Simulation summary

| Compound | Symmetry | Case | Method | Remark | Result |
|---|---|---|---|---|---|
| gaseous Cr(CO)5 | - | name: pentacarbonylchromium | G0W0@ωB97X-D3(BJ)//ωB97X-D3(BJ) | not checked against measurements | BE of occupied level 1 (levels counted from the highest, degeneracies grouped) 8.0 eV; BE of occupied level 2 (levels counted from the highest, degeneracies grouped) 8.2 eV; BE of occupied level 3 (levels counted from the highest, degeneracies grouped) 14.1 eV; BE of occupied level 4 (levels counted from the highest, degeneracies grouped) 14.1 eV; BE of occupied level 5 (levels counted from the highest, degeneracies grouped) 14.2 eV; BE of occupied level 6 (levels counted from the highest, degeneracies grouped) 14.7 eV |
| β-silicon carbide | - | Cr-for-Si substitution, net spin moment: 1 μB for charge +1, 2 μB for charge 0 | r2SCAN | such values missed their lab check | structural relaxation energy of the q = +1 state from the atomic positions of the q = 0 state 0.27 eV; Huang–Rhys factor in charge state +1, starting from the geometry of charge state 0 3.0; effective vibrational energy ħΩ of the charge +1 state along the +1/0 configuration coordinate 79 meV; structural relaxation energy of the q = 0 state from the atomic positions of the q = +1 state 0.30 eV; Huang–Rhys factor in charge state 0, starting from the geometry of charge state +1 3.4; effective vibrational energy ħΩ of the charge 0 state along the +1/0 configuration coordinate 81 meV |
| short-circuited TaN(111)/Hf0.5Zr0.5O2(001)/TaN(111) capacitor with a polar Pca2_1 film and Ta-terminated electrodes | - | 8 cation planes thick, ordered alloy, rock-salt TaN strained to fit the film, abrupt single-domain model, polarization counted from cubic fluorite, with 1/2 O removed and 1/2 N added for each outermost cation at its top interface, polarized toward the top interface | PBEsol on r2SCAN+rVV10 geometries | not checked against measurements; an electrode reconstructed; an electrode reconstructed in the reference capacitor; includes any change in the interface's reconstruction | energy change from the stoichiometric interface (relative to O2 and N2 at 0 K, uncorrected) 2.12 eV per O replaced |
| atomic I adsorbed on Si-terminated PtSi(011) (axes b < a < c) precovered with 4.4 PF3 per nm² | - | 1.58 nm² cell | optB88-vdW//rev-vdW-DF2 | the same calculation in rev-vdW-DF2 missed its lab check on clean surfaces; the layer rearranges into a lower form than its reference; an adsorbed state may be short-lived; the search may have missed a lower arrangement of the layer | binding energy to the surface (negative if bound) -2.31 eV; adsorption energy penalty vs. the clean surface (positive = weaker binding) 0.41 eV |
| the reaction SiH3CH3* → CH3* + SiH3* on Co/Si-terminated CoSi(100) precovered with 1.9 (Cp) per nm² | - | 1.56 nm² cell | RPBE//rev-vdW-DF2 | not checked against measurements; it may split as it lands | reaction energy with each species adsorbed separately 0.19 eV |
| cubic yttrium oxide | - | Zr-for-Y substitution, charge -1, on the Y site with 6 O at 2.25 to 2.33 Å, atom: Zr with 6 O at 2.11 to 2.74 Å, part of the defect | PBEsol ΔSCF on r2SCAN geometries | such values missed their lab check, which had only other elements | Zr 3d binding energy minus that of zirconium substituting for yttrium in charge state +1 -1.75 eV |
| GaAs (gallium arsenide) | - | Mg-for-Ga substitution neighboring the H interstitial, net spin moment: 1 μB for charge -1, 0 μB for charge -2, metastable defect configuration for charge -1 | HSE06 | one charge is never the lowest (negative U); the pair isn't bound at some charges; depends on the cell's size | ΔQ (-1/-2) 2.45 amu^½ Å; max. atomic displacement, -1/-2 0.14 Å |
| TiSi2 | Cmcm | free-standing 1.23 nm diameter [001] nanowire, 30 atoms per repeat, as Ti10Si20, 300 K, current along the wire | PBEsol on rescaled r2SCAN geometries | not checked against measurements | ballistic conductance 5.22 G₀; conductance per unit cross-section in the ballistic limit 0.343 ×10¹⁵ S/m²; ballistic conductance per unit area relative to bulk 0.895; σ/σ_bulk in the constant relaxation time approximation with τ = τ_bulk 0.533 |
| Mn-doped β-Ga2O3 (C2/m, 4.17% of Ga sites substituted, 1.6×10²¹ cm⁻³) | - | dopants: neutral and periodic, site neighbors: 6 O, lattice: undoped r2SCAN, site symmetry: m, SOC: off | r2SCAN | not checked against measurements; another form is close in energy, and other methods may prefer it | majority-spin Mn d level center in the VB relative to the VBM -0.14 eV; bottom of the majority-spin Mn d level in the valence band (above the valence band edge) -0.47 eV; top of the majority-spin Mn d level in the valence band above the valence band edge 0.08 eV; Mn d level filling (majority spin, valence band) 100 %; share on Mn of the majority-spin Mn d level in the valence band 30 % |
| bare Ir(111) | - | band of the Ir-O stretch of O bonded to C and Ir (one mode per cell) at the reacting site before the step OMe* + H* → MeOH (earlier: MeOH dissociates at a bond to H), 1.0 nm² cell | rev-vdW-DF2 | not checked against measurements | surface-normal component of the infrared intensity per cell 12 km/mol |
| aqueous Ti(OH)F2-OTi(OH)3 + HCl reaction (Ti–O cleavage, TiO2 cluster model) | - | microsolvated by 3 additional H2O, c(preassociated etchant) = 1 mol/L, entering ligand first adds to the metal center | LC-ωPBE-D3(BJ)/SMD//B3LYP-D4 | this method missed its lab check; the vibrations don't confirm a saddle; includes the metal's uptake of water; the metal may hold too few waters; forms with a further bridge, which can be much lower, were left out | relative Gibbs energy of TS1 (Ti-Cl formation, 25 °C, separated reactants taken as zero) 2.7 kJ/mol |
| Al(acac)I adsorbed on Al/Cu-terminated η2-CuAl(001) (axes b < c < a) | - | acac: acetylacetonate | rev-vdW-DF2 | this method missed its lab check | formation energy E_f with respect to solid aluminum and gaseous CH4, H2O, HI and H2 0.31 eV |